At the PET-MAD-S 1.6 (machine-learned potential) level, Pb<sub>8</sub>Bi<sub>4</sub>I<sub>3</sub>Br (R-3m, #166) shows an elastic constant C44 of 17.05 GPa, a highest zone-centre vibration of the computed cell of 99.40 cm⁻¹, an energy of mixing from Pb2BiI and Pb2BiBr in the R-3m structure of 3.507 meV/atom, a Poisson's ratio (Hill average) of 0.320, a longitudinal speed of sound in a polycrystal of 2.415 km/s and a transverse speed of sound in a polycrystal of 1.242 km/s.

At the PET-OMat-S (machine-learned potential) level, IrCo (I4<sub>1</sub>/amd, #141) shows an elastic constant C44 of 185.1 GPa, a Poisson's ratio (Hill average) of 0.181, a longitudinal speed of sound in a polycrystal of 4.779 km/s, a transverse speed of sound in a polycrystal of 2.983 km/s and an elastic Debye temperature of 420.9 K.

According to SevenNet-0 (machine-learned potential), Co<sub>2</sub>Pt<sub>2</sub>Ni<sub>3</sub> (R-3m, #166) has an elastic constant C44 of 33.93 GPa and a Poisson's ratio (Hill average) of 0.390.

According to PET-OMat-S (machine-learned potential), Pt<sub>2</sub>PdNi<sub>6</sub> (P4<sub>2</sub>/mnm, #136) has an elastic constant C44 of 106.3 GPa, a Poisson's ratio (Hill average) of 0.326, a longitudinal speed of sound in a polycrystal of 4.979 km/s, a transverse speed of sound in a polycrystal of 2.529 km/s and an elastic Debye temperature of 363.9 K.